First-principles data

According to DD-PBE0 on HSE06 geometries, an interstitial W atom in zinc-blende Si0.5Ge0.5 (an ordered alloy, charge +1, spin 1/2, about C3v symmetry, nucleus: Si with 4 Ge at 2.39 to 2.40 Å, 4.62 Å from the atom with the most spin, mean of 3 alike) (remark: sensitive to the k-mesh; the isotropic part lacks core polarization) has an A_iso(²⁹Si) of -5.97 MHz and an anisotropic ²⁹Si hyperfine constant b (A∥ = a + 2b) of -0.37 MHz. According to hybrid DFT (HSE06), the S-Ge pair (S_Si–Ge_Si) in elemental silicon (charge +1, spin 1/2, about C3v symmetry, nucleus: Si with 4 Si at 2.35 to 2.36 Å, 7.97 Å from the atom with the most spin, mean of 3 alike) (remark: the isotropic part lacks core polarization) has an A_iso(²⁹Si) of -11.2 MHz and an anisotropic ²⁹Si hyperfine constant b (A∥ = a + 2b) of -0.49 MHz. At the DD-PBE0 on HSE06 geometries level, the Mg-Ga pair (Mg_Si–Ga_Si) in 4H-carborundum (4H polytype, charge -1, spin 1, on the hexagonal site of Si and the quasi-cubic site of Si, about C1 symmetry, nucleus: Si with 4 C at 1.85 to 1.89 Å, 3.76 Å from the atom with the most spin) (remark: the ground state is unsure; the isotropic part lacks core polarization) shows an A_iso(²⁹Si) of 12.9 MHz and an anisotropic ²⁹Si hyperfine constant b (A∥ = a + 2b) of 0.27 MHz. At the hybrid DFT (HSE06) level, the Sn-Mg pair (Sn_Si–Mg_Si) in α-quartz silicon dioxide (P3_221) (charge -1, spin 1/2, about C1 symmetry, nucleus: Si with 4 O at 1.60 to 1.62 Å, 4.62 Å from the atom with the most spin) (remark: HSE06, which gave the structure, may spread the hole too far; the isotropic part lacks core polarization) shows an A_iso(²⁹Si) of 0.94 MHz and an anisotropic ²⁹Si hyperfine constant b (A∥ = a + 2b) of -0.08 MHz. At the hybrid DFT (HSE06) level, Tc on Si's site in beta-Si3N4 (P63/m) (charge -2, spin 1/2, about C1 symmetry, nucleus: Si with 4 N at 1.65 to 1.78 Å, 2.6 Å from the atom with the most spin) (remark: the isotropic part lacks core polarization) shows an A_iso(²⁹Si) of -5.93 MHz and an anisotropic ²⁹Si hyperfine constant b (A∥ = a + 2b) of -1.17 MHz. At the hybrid DFT (HSE06) level, the vacancy-Ti pair (V_O–Ti_Hf) in tetragonal hafnium orthosilicate (I4_1/amd) (charge -1, spin 1/2, about Cs symmetry, nucleus: Si with 3 O at 1.68 to 1.69 Å, 3.37 Å from the atom with the most spin) (remark: the isotropic part lacks core polarization) shows an A_iso(²⁹Si) of 37.0 MHz and an anisotropic ²⁹Si hyperfine constant b (A∥ = a + 2b) of 1.14 MHz.